First-principles data

Q: What does r2SCAN+rVV10 give for Sr₃O₂Te (Immm)?
A: The density is 4.94 g/cm³, the energy above competing phases is 31 meV/atom and the cohesive energy is 5.00 eV/atom.